Simulation summary

reaction CH₃Cl* → CH₃* + Cl* on Al-terminated D023-ZrAl₃(110) / rev-vdW-DF2 / C-Cl bond length in the transition state (breaking bond): 2.31 Å / absolute value of the transition-state imaginary frequency, frozen slab: 303 cm^-1 / q_Bader(ads) at the TS: -0.62 e / change in forward activation energy on including zero-point energy: -0.10 eV